Simulation summary

Q: What does DFT-r2SCAN give for an AgBi11Ta4O28(1-10) slab in P1?
A: The γ_surf is 0.65 J m⁻².

Task: estimate the DFT-r2SCAN result for the (101) surface of Sc4HfSiO4(AsO4)4 in Imma.
Answer: γ_surf 1.01 J m⁻²

Q: What does DFT-r2SCAN give for a Ba6Pd5(10-14) slab in R-3?
A: The γ_surf is 0.38 J m⁻².

Q: What does DFT-r2SCAN give for a Zn2Ge3O8(0001) slab in P-3?
A: The γ_surf is 0.57 J m⁻².

Q: What does r²SCAN+rVV10 give for a Ti3ON3(211) slab in Pm-3m?
A: The γ_surf is 0.73 J m⁻².

Task: estimate the DFT-r2SCAN result for a RbCu2TaS4(11-2) slab in C2/m.
Answer: γ_surf 0.25 J m⁻²

Task: estimate the DFT-r2SCAN result for a LuTa4Re3Os2(01-12) slab in R-3m.
Answer: γ_surf 3.17 J m⁻²

Task: estimate the DFT-r2SCAN result for a wurtzite AlP(10-13) slab in P63mc.
Answer: γ_surf 1.18 J m⁻²

Task: estimate the DFT-r2SCAN result for an ordered Zn2Ga0.5Al2.5Se6(1-10) slab in P1.
Answer: γ_surf 0.44 J m⁻²

Task: estimate the DFT-r2SCAN result for the (110) surface of ThSiO4 in I41/a.
Answer: γ_surf 1.24 J m⁻²

Task: estimate the DFT-r2SCAN result for a KPt2Sn(001) slab in Pmmn.
Answer: γ_surf 0.25 J m⁻²

Q: What does r²SCAN+rVV10 give for a LiInSe2(010) slab in Pna21?
A: The γ_surf is 0.52 J m⁻².

Task: estimate the r²SCAN+rVV10 result for a Cd6ZnSb2Te4(110) slab in C2/c (remark: perhaps lowered by a distortion).
Answer: γ_surf 0.42 J m⁻²

Task: estimate the DFT-r2SCAN result for a Zr2Co5AlB2(001) slab in P4/mbm.
Answer: γ_surf 2.67 J m⁻²

Task: estimate the DFT-r2SCAN result for a MgGa2SiN4(102) slab in I-42m.
Answer: γ_surf 2.19 J m⁻²

Task: estimate the DFT-r2SCAN result for a GaNb4S8(11-20) slab in R3m.
Answer: γ_surf 0.85 J m⁻²

Q: What does r²SCAN+rVV10 give for a PbLaS(001) slab in Pmmn?
A: The γ_surf is 0.77 J m⁻².

Q: What does DFT-r2SCAN give for an ordered Ta0.5Nb0.5(001) slab in P42/mmc?
A: The γ_surf is 2.54 J m⁻².

Task: estimate the DFT-r2SCAN result for the (061) surface of ZrSn2 in Cmcm.
Answer: γ_surf 0.98 J m⁻²

Q: What does DFT-PBEsol give for a Ca2Rh6B(211) slab in Fm-3m?
A: The γ_surf is 1.89 J m⁻².

Q: What does DFT-r2SCAN give for the (011) surface of La2MnNbO6 in P21/c?
A: The γ_surf is 0.92 J m⁻².

Task: estimate the DFT-r2SCAN result for a BaSrBiTaO6(011) slab in Pc.
Answer: γ_surf 0.68 J m⁻²

Q: What does r²SCAN+rVV10 give for a Cu2HfI6(1-11) slab in P-1?
A: The γ_surf is 0.10 J m⁻².

Q: What does DFT-r2SCAN give for a Ni4Ta2O9(10-12) slab in P-3c1?
A: The γ_surf is 1.20 J m⁻².

Task: estimate the DFT-r2SCAN result for a Ti8Ta4Sn5C8(0001) slab in P-6m2.
Answer: γ_surf 0.57 J m⁻²

Q: What does DFT-r2SCAN give for the (01-12) surface of Mg2Ni3Pt in R-3m?
A: The γ_surf is 1.72 J m⁻².

Task: estimate the r²SCAN+U+rVV10 result for a CuMg(OH)4(101) slab in P-1.
Answer: γ_surf 0.55 J m⁻²

Task: estimate the DFT-r2SCAN result for a CaMgS2(10-14) slab in R-3m.
Answer: γ_surf 0.48 J m⁻²

Q: What does DFT-r2SCAN give for the (001) surface of Mg2CdZn2S5 in I-4m2?
A: The γ_surf is 0.71 J m⁻².

Q: What does DFT-r2SCAN give for a Sc2Se2S(10-1) slab in C2/m?
A: The γ_surf is 0.49 J m⁻².

Q: What does r²SCAN+rVV10 give for a Sc5Te4Se4(001) slab in P-1?
A: The γ_surf is 0.29 J m⁻².

Task: estimate the DFT-r2SCAN result for a HfTi2N3(13-3) slab in C2/c.
Answer: γ_surf 1.53 J m⁻²